DFT results

1. ScGe2SbTe5 in P3m1, #156: optB86b-vdW harmonic mean of the directional hole effective masses 0.165 m_e
2. Ga3P2As in Cc, #9: GGA-PBEsol harmonic mean of the directional hole effective masses 0.169 m_e
3. Ga2LuScO6 in P-3m1, #164, at the lattice parameters of ScLuAl2O6: GGA-PBE harmonic mean of the directional hole effective masses 1.068 m_e
4. Ag2CuTeS3I in Cm, #8: GGA-PBE harmonic mean of the directional hole effective masses 0.818 m_e